Simulation summary

Compound, Symmetry, Theory, Result
ZrVAl, Imma, DFT-r2SCAN, Zr 4d partial density of states at the Fermi level per eV per Zr atom 0.87; V 3d partial density of states at the Fermi level per eV per V atom 0.60; Al 3p partial density of states at the Fermi level per eV per Al atom 0.14
Ir3Ga2Al, "P4/mmm, no. 123", DFT-r2SCAN, Ir 5d partial density of states at the Fermi level per eV per Ir atom 0.33; Ga 4s partial density of states at the Fermi level per eV per Ga atom 0.057; Ga 4p partial density of states at the Fermi level per eV per Ga atom 0.073; Al 3p partial density of states at the Fermi level per eV per Al atom 0.062
Mg2Pd3Bi2, R3m, DFT-r2SCAN, Pd 4d partial density of states at the Fermi level per eV per Pd atom 0.25; Bi 6s partial density of states at the Fermi level per eV per Bi atom 0.035; Bi 6p partial density of states at the Fermi level per eV per Bi atom 0.64
URuH5, "Immm, no. 71", DFT-r2SCAN, U 6d partial density of states at the Fermi level per eV per U atom 0.077; U 5f partial density of states at the Fermi level per eV per U atom 1.90; Ru 4d partial density of states at the Fermi level per eV per Ru atom 0.34; H 1s partial density of states at the Fermi level per eV per H atom 0.011
Hg2TeI, "Ima2, no. 46", r²SCAN+rVV10, Hg 5d partial density of states at the Fermi level per eV per Hg atom 0.002; Te 5s partial density of states at the Fermi level per eV per Te atom 0.004; Te 5p partial density of states at the Fermi level per eV per Te atom 0.12; I 5p partial density of states at the Fermi level per eV per I atom 0.037
LaRh6As4, "P-6m2, no. 187", DFT-r2SCAN, La 5d partial density of states at the Fermi level per eV per La atom 0.37; La 4f partial density of states at the Fermi level per eV per La atom 0.046; Rh 4d partial density of states at the Fermi level per eV per Rh atom 0.64; As 4s partial density of states at the Fermi level per eV per As atom 0.024; As 4p partial density of states at the Fermi level per eV per As atom 0.27
Rb2Sc(IO3)6, "R-3, no. 148", DFT-r2SCAN, Sc 3d partial density of states at the Fermi level per eV per Sc atom 0.024; I 5p partial density of states at the Fermi level per eV per I atom 0.10; O 2p partial density of states at the Fermi level per eV per O atom 0.43
ScRhZn2, "I4/mmm, no. 139", DFT-r2SCAN, Sc 3d partial density of states at the Fermi level per eV per Sc atom 0.36; Rh 4d partial density of states at the Fermi level per eV per Rh atom 0.29; Zn 3d partial density of states at the Fermi level per eV per Zn atom 0.005
TiWMoCr, "F-43m, no. 216", DFT-r2SCAN, Ti 3d partial density of states at the Fermi level per eV per Ti atom 0.81; W 5d partial density of states at the Fermi level per eV per W atom 0.39; Mo 4d partial density of states at the Fermi level per eV per Mo atom 0.46; Cr 3d partial density of states at the Fermi level per eV per Cr atom 1.02
Mg4NiPd, "P4/mmm, no. 123", DFT-r2SCAN, Ni 3d partial density of states at the Fermi level per eV per Ni atom 0.65; Pd 4d partial density of states at the Fermi level per eV per Pd atom 0.15
Ni12RhGe3, "P4/mmm, no. 123", DFT-r2SCAN, Ni 3d partial density of states at the Fermi level per eV per Ni atom 0.87; Rh 4d partial density of states at the Fermi level per eV per Rh atom 0.85; Ge 4s partial density of states at the Fermi level per eV per Ge atom 0.031; Ge 4p partial density of states at the Fermi level per eV per Ge atom 0.16
Y10Ge3Si3, "P-62m, no. 189", DFT-r2SCAN, Y 4d partial density of states at the Fermi level per eV per Y atom 0.71; Ge 4s partial density of states at the Fermi level per eV per Ge atom 0.006; Ge 4p partial density of states at the Fermi level per eV per Ge atom 0.070; Si 3p partial density of states at the Fermi level per eV per Si atom 0.071